| formula | case | theory | remark | reaction energy of the ligand's uptake [eV] |
|---|---|---|---|---|
| GaF3(01-12) at its fivefold site | reaction Ga(C2H5)* + F* + C2H6(g) → Ga(C2H5)2* + HF(g) at a top Ga atom (originally bonded to 5 F), 2.01 nm² cell | RPBE//r2SCAN+rVV10 | not checked against measurements; a state may be metastable | 1.25 |
| m-HfO2(-111) fluorinated to 18.3 F per nm² | reaction Hf* + F* + HNMe2(g) → Hf(NMe2)* + HF(g) at a top Hf atom (originally bonded to 6 F; already out on the surface, 6.3 Å from its lattice site), for a reconstructed variant of the surface, lateral cell area 1.31 nm² | r2SCAN+rVV10 | not checked against measurements; includes a rearrangement of the surface; the surface has many rebuilt forms, and lower ones may exist; the surface is metastable, as it has a lower form | 0.74 |
| (001) surface of SnF4 | reaction SnBr* + F* + SiBr4(g) → SnBr2* + SiFBr3(g) at a top Sn atom (originally bonded to 6 F), in-plane supercell area: 1.65 nm2 | ωB97M-V//r2SCAN+rVV10 | not checked against measurements; a state may be metastable | 0.12 |
| HfF4(100) with one added HfF4 unit | reaction Hf(NMe2)* + F* + Ga(NMe2)3(g) → Hf(NMe2)2* + GaF(NMe2)2(g) at the added Hf atom (originally bonded to 6 F), in-plane supercell area: 1.52 nm2 | HSE06-D3(BJ)//r2SCAN+rVV10 | not checked against measurements | 0.37 |